Simulation summary

crystal & system & functional & remark & Arrhenius activation energy of the surface reaction starting from the adsorbed state at 250 °C [eV] & log10 of the rate constant from the adsorbed state in s⁻¹ at 250 °C & log10 γ (γ = reaction probability per collision) at 250 °C \\
\hline
amorphous SiO2 with 4.1 OH per nm² & reaction O-H* + Ru(EtCp)(dmpd) → O-Ru(EtCp)* + Hdmpd (Ru(EtCp)(dmpd) = (2,4-dimethylpentadienyl)(ethylcyclopentadienyl)ruthenium) at a full inhibitor layer of trimethoxy(propyl)silane (bound by Si(nPr)(OMe)3 + H* → SiC5H13O2* + CH4O; 2.8 per nm²), 1.45 nm² cell, gas at 10 Pa & transition-state theory on rev-vdW-DF2//r2SCAN+rVV10 & not checked against measurements; from a constrained structure, not a true saddle; one patch of a glass that a learned potential made; the slab has a lower form; with estimated vibrations & 4.22 & -27.3 & -41.5 \\